Within r²SCAN, with a whole hole, Si2(CN2)N2 in Cmc21 (element: C, hole: whole) is found to have an energy of the first inflection in the carbon K-edge XANES in the full core-hole (FCH) approximation of 287.9 eV, an energy of the first absorption maximum at the carbon K edge in the full-core-hole (FCH) approximation of 288.2 eV, an absorption cross-section at the first C K-edge peak with a full core hole of 13.610 Mb and a position of the carbon K-edge absorption maximum in the full core-hole (FCH) approximation of 288.2 eV.
Within r²SCAN, with a whole hole, CF$_4$ in I$\bar{4}$3m, No. 217 (element: C, hole: whole) is found to have an energy of the first inflection in the carbon K-edge XANES in the full core-hole (FCH) approximation of 296.6 eV, an energy of the first absorption maximum at the carbon K edge in the full-core-hole (FCH) approximation of 296.9 eV, an absorption cross-section at the first C K-edge peak with a full core hole of 40.773 Mb and a position of the carbon K-edge absorption maximum in the full core-hole (FCH) approximation of 296.9 eV.
calcite-type MgCO$_3$ (element: C, hole: whole) was studied in r²SCAN, with a whole hole, where its energy of the first inflection in the carbon K-edge XANES in the full core-hole (FCH) approximation equals 289.1 eV, its energy of the first absorption maximum at the carbon K edge in the full-core-hole (FCH) approximation equals 289.5 eV, its absorption cross-section at the first C K-edge peak with a full core hole equals 9.800 Mb and its position of the carbon K-edge absorption maximum in the full core-hole (FCH) approximation equals 289.5 eV.
Within r²SCAN, with a whole hole, CO$_2$ in Pa$\bar{3}$, No. 205 (element: C, hole: whole) is found to have an energy of the first inflection in the carbon K-edge XANES in the full core-hole (FCH) approximation of 289.6 eV, an energy of the first absorption maximum at the carbon K edge in the full-core-hole (FCH) approximation of 290.0 eV, an absorption cross-section at the first C K-edge peak with a full core hole of 19.513 Mb and a position of the carbon K-edge absorption maximum in the full core-hole (FCH) approximation of 290.0 eV.